First-principles data

Q: What does r2SCAN+rVV10 and r2SCAN give for trigonal WMo3Se2S6 (No. 156)?
A: The Fröhlich electron-phonon coupling parameter for holes is 0.017, the polaron binding energy E_p (holes) is 0.67 meV and the effective mass of the hole polaron is 0.92 m₀.

Task: estimate the r2SCAN result for orthorhombic Sr3WN4 (No. 31).
Answer: electron polaron mass 1.8 m₀

Task: estimate the r2SCAN+rVV10 with HSE06 band edges result for Sn on Bi's site in tetragonal BiOCl (P4/nmm) (in the growth that favours it most) (remark: further charges may be stable).
Answer: formation energy (E_F = E_g/2) 0.79 eV

Task: estimate the r2SCAN result for Sc3Au3Sb4 (I-43d).
Answer: modulus of the gold nuclear quadrupole coupling e²Qq/h 27.5 MHz and highest Au NQR frequency 13.8 MHz